Simulation summary

Task: estimate the vdW-DF-cx result for a 2D sheet of monoclinic WMoS4 (C2/m) (1 layer) (remark: doubtful: it includes the strain energy of another functional's geometry).
Answer: formation energy per atom -1.0 eV per atom

Task: estimate the GGA-PBE result for cubic AlN(110) surface (F-43m) (9.3 Å film).
Answer: surface energy σ 2.2 J m-2